Simulation summary

r2SCAN gives orthorhombic RaBaCo2O6 [#26] a calculated bandgap of 1.21 eV.
r2SCAN gives cubic PdCuBe2 [#225] a volume per atom of 10.4 Å³ per atom.
HSE06 predicts that orthorhombic Cs2AgCuO2 [#69] has a calculated bandgap of 2.58 eV.
r2SCAN+rVV10 predicts that Ni2MnSe3 [P-6m2] has a volume per atom of 17.0 Å³ per atom.